Mg3ZnBi2Sb2N8 in P1 by HSE06 hybrid DFT → formation energy referenced to the Pmn21 phases of Mg2BiSbN4 and Zn2BiSbN4 1.015 meV atom⁻¹